First-principles data

ZrSi2 in Cmcm, dissolved Al, rich limits set by the pure elements or spontaneous vacancies, ignoring other compounds by optB86b-vdW on r2SCAN geometries (remark: the same calculation in r2SCAN missed its lab check) -> activation energy for Si-vacancy-mediated diffusion at equilibrium under Zr-rich conditions, referenced to the most stable site 1.22 eV, Si-rich equilibrium activation enthalpy of diffusion via V_Si, with its most stable site as the zero of energy 2.22 eV
RuSi in Pm-3m, dissolved Na, rich limits set by the pure elements or spontaneous vacancies, ignoring other compounds by r²SCAN (remark: this method missed its lab check; may not be converged with the cell's size; this route is in doubt) -> activation energy for Si-vacancy-mediated diffusion at equilibrium under Ru-rich conditions, referenced to the most stable site 2.76 eV, Si-rich equilibrium activation enthalpy of diffusion via V_Si, with its most stable site as the zero of energy 3.03 eV
titanium disilicide in Cmcm, Bi impurity, Δμi ≤ 0 and vacancy E_f ≥ 0 as the only bounds on the rich limits, no limits from other compounds by optB86b-vdW on r2SCAN geometries (remark: the same calculation in r2SCAN missed its lab check) -> activation energy for Si-vacancy-mediated diffusion at equilibrium under Ti-rich conditions, referenced to the most stable site 0.21 eV, Si-rich equilibrium activation enthalpy of diffusion via V_Si, with its most stable site as the zero of energy 1.06 eV
NbSi2 in P6222, dissolved Sb, rich limits set by the pure elements or spontaneous vacancies, ignoring other compounds by RPBE on r2SCAN geometries (remark: the same calculation in r2SCAN missed its lab check) -> activation energy for Si-vacancy-mediated diffusion at equilibrium under Nb-rich conditions, referenced to the most stable site 2.01 eV, Si-rich equilibrium activation enthalpy of diffusion via V_Si, with its most stable site as the zero of energy 2.80 eV
TaSi2 in P6222, dissolved K, rich limits set by the pure elements or spontaneous vacancies, ignoring other compounds by r²SCAN (remark: this method missed its lab check) -> activation energy for Si-vacancy-mediated diffusion at equilibrium under Ta-rich conditions, referenced to the most stable site 1.76 eV, Si-rich equilibrium activation enthalpy of diffusion via V_Si, with its most stable site as the zero of energy 3.38 eV
nickel disilicide in Fm-3m, Ga impurity, Δμi ≤ 0 and vacancy E_f ≥ 0 as the only bounds on the rich limits, no limits from other compounds by optB86b-vdW on r2SCAN geometries (remark: the same calculation in r2SCAN missed its lab check; this route is in doubt) -> activation energy for Si-vacancy-mediated diffusion at equilibrium under Ni-rich conditions, referenced to the most stable site 1.32 eV, Si-rich equilibrium activation enthalpy of diffusion via V_Si, with its most stable site as the zero of energy 1.81 eV
rhodium silicide in Pnma, In impurity, Δμi ≤ 0 and vacancy E_f ≥ 0 as the only bounds on the rich limits, no limits from other compounds by r²SCAN (remark: this method missed its lab check) -> activation energy for Si-vacancy-mediated diffusion at equilibrium under Rh-rich conditions, referenced to the most stable site 2.28 eV, Si-rich equilibrium activation enthalpy of diffusion via V_Si, with its most stable site as the zero of energy 4.54 eV
titanium monosilicide in Pnma, K impurity, Δμi ≤ 0 and vacancy E_f ≥ 0 as the only bounds on the rich limits, no limits from other compounds by r²SCAN (remark: this method missed its lab check; this route is in doubt) -> activation energy for Si-vacancy-mediated diffusion at equilibrium under Ti-rich conditions, referenced to the most stable site 1.96 eV, Si-rich equilibrium activation enthalpy of diffusion via V_Si, with its most stable site as the zero of energy 5.82 eV